DFT results

Formula; Symmetry; Case; Theory; Work function [eV]
(110)-oriented Br₆Cs₂Ta surface; Fm3̄m; film thickness 3.8 Å; r2SCAN; 3.58
Y2CuGa; -; (110) film, about 7 Å thick, with In for the outermost Ga; HSE06; 3.89